Simulation summary

1. CV₂ in P-3m1: mBEEF density of states N(E) averaged over approximately E_F ± 0.2 eV 0.431 states/eV per atom, mean Fermi velocity ⟨v_F⟩ 2.401 10⁵ m/s
2. SrPt3Cu2 in P6/mmm: LDA (remark: doubtful) density of states N(E) averaged over approximately E_F ± 0.2 eV 0.496 states/eV per atom
3. Ba₂MoZnN in P4/mmm: PBEsol+SOC density of states N(E) averaged over approximately E_F ± 0.2 eV 0.885 states/eV per atom, maximum local spin moment 1.233 Bohr magnetons, magnitude of the largest atomic orbital magnetic moment 0.037 Bohr magnetons
4. HfZr₄Zn₃ in P4/mmm: GGA-PBEsol density of states N(E) averaged over approximately E_F ± 0.2 eV 0.748 states/eV per atom, Hill shear modulus 38.41 GPa, E_VRH 103.3 GPa, C11 158.2 GPa, C12 65.44 GPa, C13 106.3 GPa
5. ZrNbSiC in P6₃mc: r²SCAN-L density of states N(E) averaged over approximately E_F ± 0.2 eV 0.573 states/eV per atom
6. DyRuSi₃ in I4mm: GGA-PBEsol (remark: doubtful: the cells may be in different spin or electronic states, so their differences needn't come from the stated change) density of states N(E) averaged over approximately E_F ± 0.2 eV 1.688 states/eV per atom, spin polarisation in the vicinity of the Fermi level -77.42 %
7. MgAuSn in F-43m, in the MgCuSn lattice: GGA-PBEsol density of states N(E) averaged over approximately E_F ± 0.2 eV 0.313 states/eV per atom, mean Fermi velocity ⟨v_F⟩ 10.80 10⁵ m/s, direction-averaged ω_p 7.325 eV, mean ρ_0 × λ over crystal directions 10.78 10⁻¹⁶ Ω m²
8. In₂GaAsSb₂ in Cm: GGA-PBEsol density of states N(E) averaged over approximately E_F ± 0.2 eV 0.390 states/eV per atom, Hill shear modulus 25.95 GPa, E_VRH 68.08 GPa, ν_H 0.312, speed of sound (longitudinal, polycrystalline) 3.644 km/s, v_t (polycrystal) 1.906 km/s
9. NiCu in R-3m: r²SCAN density of states N(E) averaged over approximately E_F ± 0.2 eV 0.909 states/eV per atom, mean Fermi velocity ⟨v_F⟩ 3.278 10⁵ m/s, spin polarisation in the vicinity of the Fermi level -66.52 %, maximum local spin moment 0.692 Bohr magnetons
10. ZrCu4Sn in F-43m: LDA+SOC density of states N(E) averaged over approximately E_F ± 0.2 eV 0.911 states/eV per atom
11. MnRhPtGa in F-43m, on the lattice of MnRhPtAl: AM05 density of states N(E) averaged over approximately E_F ± 0.2 eV 0.559 states/eV per atom, mean Fermi velocity ⟨v_F⟩ 4.191 10⁵ m/s, spin polarisation in the vicinity of the Fermi level -17.18 %, maximum local spin moment 3.651 Bohr magnetons
12. SnCuGe in F-43m: HSE06 (remark: doubtful) density of states N(E) averaged over approximately E_F ± 0.2 eV 0.463 states/eV per atom, mean Fermi velocity ⟨v_F⟩ 10.94 10⁵ m/s
13. WRu4Al3 in P4/mmm: LDA density of states N(E) averaged over approximately E_F ± 0.2 eV 0.346 states/eV per atom
14. HfTaGe in Fmmm: HSE06 density of states N(E) averaged over approximately E_F ± 0.2 eV 0.416 states/eV per atom
15. FeGa₂Si in P6₃/mmc: r²SCAN-L density of states N(E) averaged over approximately E_F ± 0.2 eV 0.414 states/eV per atom
16. Zr₄NiCo in I422: r²SCAN density of states N(E) averaged over approximately E_F ± 0.2 eV 1.139 states/eV per atom
17. Ca₂ZnGa in Fm-3m, in the Ca₂AuGa lattice: PBEsol+D3 density of states N(E) averaged over approximately E_F ± 0.2 eV 0.551 states/eV per atom, mean Fermi velocity ⟨v_F⟩ 6.736 10⁵ m/s
18. IrPtAl₄ in C2/m: r²SCAN+SOC density of states N(E) averaged over approximately E_F ± 0.2 eV 0.242 states/eV per atom
19. RuRh7 in Fm-3m: GGA-PBEsol (remark: doubtful) density of states N(E) averaged over approximately E_F ± 0.2 eV 1.253 states/eV per atom
20. Sc₃Ir₂Ag in Cmmm, in the Sc₃Ir₂Cu lattice: HSE12 density of states N(E) averaged over approximately E_F ± 0.2 eV 0.375 states/eV per atom
21. AgBPbO₄ in I-4: PBEsol+D3(BJ) density of states N(E) averaged over approximately E_F ± 0.2 eV 0.299 states/eV per atom
22. SrCu₄As₂ in R-3m: HSE06 density of states N(E) averaged over approximately E_F ± 0.2 eV 0.114 states/eV per atom
23. Au₅SiSb in P4/mmm: HSE06 density of states N(E) averaged over approximately E_F ± 0.2 eV 0.225 states/eV per atom
24. BaLa in P-3m1, in the BaSr lattice: LDA density of states N(E) averaged over approximately E_F ± 0.2 eV 1.826 states/eV per atom
25. rock-salt gallium monotelluride, biaxially strained by +1.5% in the (001) plane: optPBE-vdW density of states N(E) averaged over approximately E_F ± 0.2 eV 0.480 states/eV per atom, mean Fermi velocity ⟨v_F⟩ 9.547 10⁵ m/s, strain energy per atom 2.423 meV/atom, average in-plane stress (tensile positive) 1.044 GPa
26. Ni₂Co₃Pd in P-6m2: HSE06 (remark: doubtful: the run may have ended in a false, metastable or unconverged electronic or spin state) density of states N(E) averaged over approximately E_F ± 0.2 eV 0.558 states/eV per atom, spin polarisation in the vicinity of the Fermi level -59.35 %, maximum local spin moment 2.143 Bohr magnetons
27. Hf₂WPd in P4/mmm, [110] axis strained by +4.5%, remaining dimensions unchanged: BEEF-vdW density of states N(E) averaged over approximately E_F ± 0.2 eV 0.757 states/eV per atom, mean Fermi velocity ⟨v_F⟩ 3.950 10⁵ m/s, strain energy per atom 27.47 meV/atom, σ (uniaxial, tension positive) 9.991 GPa
28. Sn₄Te₅ in I4/m: PBEsol+D3(BJ) density of states N(E) averaged over approximately E_F ± 0.2 eV 0.514 states/eV per atom
29. LaPt₄Ag in F-43m: WC density of states N(E) averaged over approximately E_F ± 0.2 eV 0.753 states/eV per atom
30. TaNi₂Si₂ in I4/mmm: HSEsol density of states N(E) averaged over approximately E_F ± 0.2 eV 0.259 states/eV per atom
31. scandium digermanide in Cmcm, (001) biaxial strain, ε_∥ = +2%, ε_⊥ = 0: r²SCAN density of states N(E) averaged over approximately E_F ± 0.2 eV 0.410 states/eV per atom, strain energy per atom 8.316 meV/atom, average in-plane stress (tensile positive) 3.454 GPa
32. Nb₂SnS₃Se₃ in P3m1: LDA density of states N(E) averaged over approximately E_F ± 0.2 eV 0.497 states/eV per atom